1. CoNiAl2 in Pmc2_1, orthorhombic: PET-OMat-S (machine-learned potential) lowest q = 0 optical phonon frequency ν_opt (minus sign if imaginary) 73.71 1/cm